Compound  Space group  Case  Theory  Remark  Result
MgO  Fm-3m  pair made of a nitrogen substitutional on oxygen and a nitrogen substitutional on oxygen, charge -1, spin 1/2, about D2h symmetry, nucleus: N with 6 Mg at 2.09 to 2.12 Å, part of the defect and with the most spin, mean of 2 alike  HSE06 hybrid DFT  -  ¹⁴N Fermi contact hyperfine constant 16.3 MHz; ¹⁴N anisotropic hyperfine constant b (A∥ = a + 2b) 21.5 MHz; e²Qq/h (¹⁴N) 3.87 MHz; quadrupole asymmetry parameter 0.04; Voronoi spin population of the atom 0.447 electrons; s-projected spin magnetization within the atom's PAW sphere 0.012 electrons
cubic Sc₂O₃  -  pair made of a zirconium substitutional on scandium and an oxygen monovacancy, most stable configuration of each charge state  DD-r²SCAN  its two charges lie on unlike sites or axes; not checked against measurements  (+1/0) defect level above the top of the valence band 5.40 eV; pressure coefficient of ε(+1/0) − EV 2 meV/GPa; pressure coefficient of the energy separation from the (+1/0) level up to the CBM 6 meV/GPa
amorphous ternary oxide containing indium and zinc in a mole ratio of 1 to 5  -  O atom (neighbours Zn at 1.90 Å (which has 4 O), Zn at 2.06 Å (4 O), In at 2.15 Å (3 O), In at 2.42 Å (6 O); 2.44 Å from the defect) at an O vacancy with one H 3.5 Å away (charge -1; as H on metal; the missing O was bonded to 1 In and 3 Zn; the metals nearest to the vacant site are In at 1.6 Å, Zn at 1.9 Å, Zn at 2.6 Å, Zn at 2.6 Å and Zn at 3.0 Å)  LAK ΔSCF on r²SCAN geometries  not checked against measurements; a learned potential made the glass; metals trap two of the electrons, and in HSE06 such forms are almost never as stable as charge +1; includes a lasting rearrangement of the glass; without the cell's charged background, about 0.2 eV higher per unit of positive charge  oxygen 1s core-level binding energy minus its mean value in the film without defects -0.74 eV
pristine wurtzite ZnO(10-10)  -  Cl atom (in Cl2Si; bonded to Si; one of 2 alike) of the adsorbed product of the step SiCl3* → SiCl2* + Cl* (earlier: Si2Cl6 dissociates at its bond to SiCl3; SiCl3 = trichlorosilyl), θ = 0.75 nm⁻²  r²SCAN on r²SCAN+rVV10 geometries  the product may have lower forms  ground-state Bader charge of Cl -0.73 e; Cl Bader charge (core-hole state, incl. hole charge) 0.00 e; core-hole-induced increase in the adsorbate's Bader electron count (overestimates CT) 0.19; CLS_max − CLS_min for Cl 2p3/2 over like atoms (initial state) 0.13 eV
wurtzite GaN  P63mc  Zn on Ga's site next to interstitial F, charge -1, spin 1/2, about Cs symmetry, nucleus: Ga with 4 N at 1.95 to 1.96 Å, 2.68 Å from the atom with the most spin  HSE06 hybrid DFT  -  nuclear quadrupole coupling constant (NQCC) of gallium-69 5.28 MHz; quadrupole asymmetry parameter 0.69; Voronoi spin population of the atom -0.001 electrons; s-projected spin magnetization within the atom's PAW sphere -0.002 electrons; p-orbital spin population in the atom's PAW sphere -0.004 electrons; d-projected spin magnetization within the atom's PAW sphere 0.002 electrons
Mg_i in amorphous SnO₂  -  Fermi level at the middle of the band gap  DD-PBE0 on r²SCAN geometries  not checked against measurements; a learned potential made the glass  q of the most stable charge state 2 e
Si dangling bond (backed by two Si and one O) with added O near the interface of HfO2/SiO2 on Si(001)  -  bottom interface Si(001)/SiO₂, no. 4, 0.5 Å on the Si side  TASK  one site in one model; shallow levels aren't counted; a lower structure may be missing; the passivant also bonds to other atoms; includes a wider rearrangement of the stack  q for all EF within the Si band gap -1 e
gaseous Nb(NtBu)H  -  name: (tert-butylimido)hydridoniobium  binary-encounter-Bethe (BEB) theory on G0W0 levels//ωB97X-D3(BJ)  not checked against measurements  total ionization cross section at an incident electron energy of 8 eV 0.383 Å²; total ionization cross section at an incident electron energy of 10 eV 1.21 Å²; total ionization cross section at an incident electron energy of 12 eV 2.61 Å²; total ionization cross section at an incident electron energy of 15 eV 5.39 Å²; total ionization cross section at an incident electron energy of 20 eV 10.3 Å²; total ionization cross section at an incident electron energy of 30 eV 16.4 Å²
amorphous ternary oxide containing gallium and zinc in a mole ratio of 1 to 1  -  O atom (bonded to 2 Ga and 1 Zn; 3.51 Å from the defect) at interstitial H (charge -1; as a hydroxyl; nearest metals Zn at 2.4 Å, Zn at 2.5 Å, Ga at 2.6 Å, Ga at 2.8 Å and Zn at 3.0 Å)  r2SCAN meta-GGA  such values missed their lab check; a learned potential made the glass; metals trap two of the electrons; includes a lasting rearrangement of the glass  NQCC C_Q for ¹⁷O -5.06 MHz; η (EFG) 0.87
reaction Cu(Cp)* + O* → Cu(cyclo[CCHCHCHCH])* + OH* on Cu(111)  -  -  harmonic transition-state theory on rev-vdW-DF2  this method missed its lab check on barriers  log10 of the forward rate coefficient in s⁻¹ per surface site at 200 °C, for unit coverages of the reactants 3.3; log10 of the forward rate coefficient in s⁻¹ per surface site at 300 °C, for unit coverages of the reactants 4.9; log10 of the forward rate coefficient in s⁻¹ per surface site at 400 °C, for unit coverages of the reactants 6.0
ZrSSe/SnS₂ van der Waals bilayer sliding from AbC AbC to AbC BcA stacking, upper ZrSSe layer with S facing SnS₂, Se facing vacuum and Zr in between  -  sites labeled bottom to top, uppercase for anions and lowercase for cations, strained to the same lattice parameter  HSE06-D3(BJ) on r²SCAN+rVV10 geometries  not checked against measurements  change in electrostatic potential difference across the slab (vacuum above minus vacuum below) 5.6 mV; 2D ferroelectric polarization (half the magnitude of the out-of-plane dipole change per area on switching) 0.025 pC/m
Ge(111), with one F on each top Ge atom  -  etch step (*Ge)2GeF2 + Cl2(g) → (*Ge)GeClF2 + *GeCl (Cl2 breaking the Ge-Ge back bond; once the site has reacted with 1 F2), 1.25 nm² cell  RPBE//r²SCAN+rVV10  not checked against measurements; an adsorbed atom starts beneath the surface; other bonds change too  reaction energy relative to the separated reactants -0.79 eV
monoclinic Ga₂O₃  -  pair made of a titanium substitutional on gallium and the hydrogen interstitial, +1 charge state, spin-1/2, at the Ga site with 6 O neighbors at an average distance of 2.00 Å, near-C1 symmetry  HSE06 hybrid DFT  -  net spin magnetization summed over all Ga sites 0.02 electrons; net spin magnetization summed over all H sites 0.00 electrons; net spin magnetization summed over all O sites 0.07 electrons; net spin magnetization summed over all Ti sites 0.91 electrons
HfZrO₄  P2₁  rhenium substitutional on hafnium, ordered alloy  r2SCAN meta-GGA  -  nearest-neighbour distance dNN of Re (neighbour: O), charge -5 2.04 Å; off-center displacement of Re (charge state -5) 0.95 Å
bare Pt(111)  -  O atom (in CO; bonded to C) of reacted Mo(CO)6 (split into C5MoO5 (on Pt) and CO (on Pt)), coverage 0.94 per nm²  PBEsol ΔSCF on r²SCAN+rVV10 geometries  not checked against measurements; other products may be lower  core-level shift (CLS) of O 1s, after addition of the surface's pre-adsorption work function, with respect to O bound to C in the free hexacarbonylmolybdenum(0) molecule -1.39 eV
OH-terminated m-HfO₂(001) (7.6 bridging OH nm⁻²)  -  reacted HBr (split into Br (on Hf) and H (on O)), θ = 0.95 nm⁻²  r²SCAN on r²SCAN+rVV10 geometries  other products may be lower  ΔE_vac (adsorbate-covered minus adsorbate-free surface) 0.26 eV
α-cristobalite SiO2(101) with 4.9 single silanols per nm²  -  band of the Si-O stretch of O bonded to Hf and Si (mixed with the Hf-O stretch of O bonded to Hf and Si; one mode per cell) at the reacting site after the step Hf-O-H* + ZnEt2 → Hf-O-ZnEt* + C2H6 (earlier: HfCl4 binds at O-H and loses Cl as HCl, then H2O replaces the grafted group's Cl with OH, releasing HCl (three times)), 1.6 nm² cell  rev-vdW-DF2  the product may have lower forms  average bond length for the stretching mode 1.621 Å
w-Al₀.₆₇Sc₀.₃₃N(0001) capacitor (Pt(111) electrodes, shorted, V = 0)  -  8 cation planes thick, ordered alloy with zigzag chains of the rarer cation, fcc Pt strained to fit the film, abrupt single-domain model, with Nb in place of the metal of the electrode's first plane at its top interface, at the top electrode  r²SCAN+rVV10  this method missed its lab check; an electrode reconstructed; includes any change in the interface's bonding  ΔΦB for electrons (P away from electrode − P toward electrode) -0.85 eV; effective screening length λ -0.034 Å
gas-phase ligand exchange via proton transfer MoBr₄ + (CH₃)₃CNH₂ → Mo((CH₃)₃CNH)Br₃ + HBr  -  -  ωB97M-V//ωB97X-D3(BJ)  this method missed its lab check on activation energies  activation enthalpy at 298 K relative to the separated reactants on the triplet surface 37.3 kJ/mol
cleavage of the Hf–O bond of HfF₃–OSi(OH)₃, a molecular model of hafnium silicate, by HF together with H₃O⁺ in water  -  reactants plus 3 explicit H2O, preformed etchant complex conc. 1 M, incoming group attaches to the metal first  r²SCAN-D4/SMD//B3LYP-D4  this method missed its lab check; includes the metal's uptake of water; the metal may hold too few waters; forms with a further bridge, which can be much lower, were left out  G_rel of the reactant complex (RC) at 25 °C, with the infinitely separated reactants set to zero -59.8 kJ/mol; G_rel of the Hf–F bond-forming, H-transfer transition state TS1 (25 °C, zero at separated reactants) -27.0 kJ/mol; Gibbs energy with respect to the infinitely separated reactants of the intermediate with the bond intact and a new group other than water coordinated to the metal at 25 °C -72.6 kJ/mol; G(TS2) − G(separated reactants) for the Hf–O bond-breaking step at 25 °C -58.2 kJ/mol; Gibbs free energy of the product complex relative to the separated reactants at 25 °C -79.1 kJ/mol
β-Si₃N₄(0001) covered with NH₂ (6.0 nm⁻²) and NH (6.0 nm⁻²)  -  band of the Ru-C stretch of CH bonded to two C and Ru (2 modes per cell) at the reacting site after the step N-H* + RuCp2 → N-Ru(C5H5)* + CpH, lateral cell size 1.5 nm²  DFT (PBEsol)  not checked against measurements; the product may have lower forms; less sure, as it couples to atoms that were held  surface-normal component of the infrared intensity per cell 7.1 km/mol
polar orthorhombic (Pca21) HfO₂ with Gd on 12.5% of the cation sites and F on 6.25% of the anion sites  -  zero external stress, one special quasi-random Hf₂₈Gd₄O₆₀F₄ cell, domain-wall-free switching with interchange of the spacer and polar layers  DFT (PBEsol)  not checked against measurements; another path to the same state is lower  ΔEsw (switching barrier) 108.6 meV per formula unit
complex of hydrogen with silicon-site sulfur close to where Si₃N₄ meets (001)-oriented Si  -  3.3 Å from interface 1 on the Si side  HSE06 hybrid DFT  one site in one model; not checked against measurements  energy of the passivation reaction with respect to free H₂ molecules, for a Fermi level at the center of the Si bandgap (negative values exothermic) -0.09 eV
an N vacancy near the interface of Al2SiO5 on GaN(0001)  -  0.8 Å into the GaN from interface 2, the N face, (000-1), of GaN against Al2SiO5, at a site bonded to 3 Ga + 1 Si  HSE06 hybrid DFT  one site in one model; one charge is only metastable; includes a wider rearrangement of the stack; this method missed its lab check; includes rebonding  defect level above the GaN VBM for a change of charge from -1 to 0 with atoms frozen in the initial-state geometry 1.88 eV; relaxation energy after the vertical transition from charge -1 to 0 1.45 eV; ΔQ (0/-1) 17.8 amu^½ Å
intralayer interstitial B in free-standing monolayer PtSe₂ (1T phase)  -  -  rev-vdW-DF2  not checked against measurements  binding energy of the free neutral atom to the sheet (positive if bound) 4.95 eV
substitutional F on the N site near the interface of Al₂O₃ on GaN(0001)  -  distance from interface 1 4.7 Å, within GaN, (0001) Ga-face in contact with Al₂O₃  HISS  one site in one model; the same calculation in HSE06 missed its lab check  defect transition level (+2/0) above EV of GaN 3.08 eV
F⁻-induced Si–N bond scission in Si(OH)₃-NH₂ (a cluster representing silicon nitride) in water  -  6 extra explicit H2O, [etchant] = 1 M, associative pathway  ωB97M-V/SMD//B3LYP-D4  this method missed its lab check  electronic energy of the entrance-channel complex relative to the separated-reactant asymptote -54.9 kJ/mol; electronic energy of the first transition state (Si-F bond formation) relative to the separated reactants -28.8 kJ/mol; Eel(adduct intermediate) − Eel(separated reactants) -66.8 kJ/mol; TS2 electronic energy (Si-N bond breaks, vs. free reactants) -56.4 kJ/mol; Eel(product complex) − Eel(separated reactants) -85.4 kJ/mol
Ga,Sc-codoped m-Hf₀.₅Zr₀.₅O₂ (P21/c), 3.12% Ga and 3.12% Sc per cation site, compensating V_O on 1.56% of O sites  -  relaxed lattice parameters and positions (zero stress), one Hf₁₅Zr₁₅GaScO₆₃ SQS, no configurational averaging  DFT-LDA  -  mean static k value at fixed strain 18.5; lowest principal static dielectric constant at constant strain 15.5; intermediate principal component of the static permittivity tensor (clamped) 19.3; largest principal static dielectric constant at fixed strain 20.6
a-ZrO₂ on a-SiO₂  -  Si atom (bonded to 4 O at 1.61 to 1.64 Å; 3.5 Å from the defect's centre; 2.4 Å into the amorphous SiO2 from the interface) at interstitial H (charge +1; 2.0 Å into the amorphous SiO2 from the interface) in a stack  r²SCAN ΔSCF on HSE06 geometries  atoms' shifts narrowly missed their lab check; one small model of the interface; the frozen core made Si's shifts 12% too large in test molecules  Si 2p chemical shift relative to the same atom in the absence of the defect 0.16 eV
monoclinic ZrO₂  -  ruthenium substitutional on zirconium, charge -1, spin 1/2, about C1 symmetry, nucleus: Zr with 7 O at 2.05 to 2.29 Å, 3.33 Å from the atom with the most spin  r²SCAN on HSE06 geometries  hardly checked against measurements for such a metal; the isotropic part is numerically unsure by about 3 MHz; the isotropic part lacks core polarization; in a test radical the isotropic part was over 25% off the all-electron value  isotropic ⁹¹Zr HFCC -8.35 MHz
alpha-Al₂O₃  -  platinum interstitial, M_tot = 1 μ_B at q = -1, M_tot = 0 μ_B at q = -2, metastable state at q = -2  r2SCAN meta-GGA  one charge is never the lowest (negative U); such values missed their lab check  luminescence band width at 0 K for capture of a hole by the defect with charge -2 0.58 eV
bare (111)-oriented Ir  -  band of the antisymmetric deformation of CH3 bonded to Al (2 modes per cell) at the reacting site before the step Cl* + AlMe2* → AlMe2Cl (earlier: AlMe2Cl monomer dissociates at its bond to Cl), lateral cell size 1.0 nm²  DFT (PBEsol)  not checked against measurements  surface-normal component of the infrared intensity per cell 0.1 km/mol